Benchmark for U3Bi4 (I-43d)

Density
- calculated, r2SCAN+rVV10: 12.13 g/cm³
- lab: 12.57 g/cm³ (body-centred cubic)
- lab: 12.59 g/cm³ (cubic)

Net moment
- calculated, r2SCAN+rVV10: 0 μB/atom
- lab: 0.643 μB (saturation moment per atom, Th3P4 type)
- lab: 0.686 μB (saturation moment per atom, Th3P4 type)

Formation energy
- calculated, r2SCAN+rVV10: -0.305 eV/atom
- lab: -267 kJ/mol, or -0.395 eV/atom (formation enthalpy, 298 K)

Lattice constant a
- calculated, PBEsol: 9.216 Å
- lab: 9.35 Å (Th3P4 type)
- lab: 9.368 Å (Th3P4 type)